Computed values

| Formula | Symmetry | System | Theory | Remark | Result | measured |
|---|---|---|---|---|---|---|
| CsAu3S2 | #164 | - | DFT-r2SCAN | - | mean electron mass 0.38 m_e | - |
| ordered Sn0.5Ge0.5Bi2Se4 | - | two-dimensional crystal, +0.5% in-plane biaxial strain | vdW-DF-cx | doubtful | work function 5.73 eV | - |
| Zr2CrB2 | #127 | +2% (001) biaxial strain | DFT-PBE | not the ground state | lattice constant a 6.332 Å; lattice constant c 3.368 Å; density 6.298 g/cm³; mean distance to the nearest neighbour 2.264 Å; shortest distance from Zr to its first shell of neighbours 2.533 Å; longest distance from Zr to its first shell of neighbours 2.861 Å | - |
| CdZnTe2 | R3m | -3% biaxial strain in the (0001) plane | DFT-PBEsol | - | calculated smallest direct gap 0.694 eV | - |
| AgInBi2 | #187 | - | MACE-MPA-0 (machine-learned potential) | - | energy of formation 0.06 eV/atom | - |
| BeCd3S2Se2 | #156 | - | DFT-PBE | - | calculated smallest direct gap 0.967 eV | - |
| HfZrMoN3 | P3m1 | +2.4% biaxial strain in the (0001) plane, other dimensions held | DFT (LDA) | - | density of states within about 0.4 eV of the Fermi level 0.439 states/eV per atom; energy relative to the unstrained cell 25.16 meV/atom; mean in-plane stress, positive in tension 15.30 GPa | - |
| PtO2 | - | two-dimensional crystal, -1.6% in-plane biaxial strain | DFT-PBEsol | - | electron affinity 5.13 eV | - |
| Ga3AsSb2 | #119 | +3% (001) biaxial strain | DFT (LDA) | doubtful | energy relative to the unstrained cell 13.05 meV/atom | - |
| FeF3 | #221 | +1.6% (001) biaxial strain | DFT-r2SCAN | - | largest spin moment on one atom 4.353 μB; energy relative to the unstrained cell 5.713 meV/atom; mean in-plane stress, positive in tension 4.388 GPa | unstrained FeF3 (pyrochlore, Fd-3m): ordered moment 3.32 μB (for Fe, neutron diffraction) |
| Ni2Cu3 | #12 | - | MACE-MPA-0 (machine-learned potential) | - | energy of formation 0.02 eV/atom | - |
| Ge3Si5 | Cm | at 8 GPa | GFN1-xTB (tight binding) | - | volume 21.0 Å³/atom | - |
| K2Co3O4 | #15 | - | PBE+U | - | energy of formation -1.38 eV/atom | - |
| AlBN2 | #8 | external pressure of 12 GPa | r²SCAN+rVV10 | - | calculated band gap 2.52 eV | - |
| YAlO3 | R-3c | - | DFT-PBE | - | calculated band gap 5.06 eV | - |
| Pb2AlNbO6 | #25 | +1.5% (001) biaxial strain | DFT (LDA) | - | lattice constant a 3.961 Å; lattice constant b 7.854 Å; lattice constant c 3.888 Å; density 8.653 g/cm³; mean distance to the nearest neighbour 2.048 Å; shortest distance from Al to its first shell of neighbours 1.921 Å | - |